Compound  System  Method  Remark  Excess energy per surface area (mean of both faces, relative to the crystal) [J/m²]  Energy relative to the bulk monoclinic (P21/c) phase [meV per cation]  Magnitude of the difference between its faces' vacuum levels [eV]
freestanding Hf₀.₅Zr₀.₅O₂ membrane with (110) faces and 2 cation layers, derived from the centrosymmetric Pbcn polymorph  indices defined for lattice constants 5.0, 5.7, 5.2 Å, hafnium and zirconium occupying alternate planes, nothing adsorbed  PBEsol on r2SCAN+rVV10 geometries  not checked against measurements; the film left that phase as it relaxed, and what it became depends on the search  1.267  923.4  0.00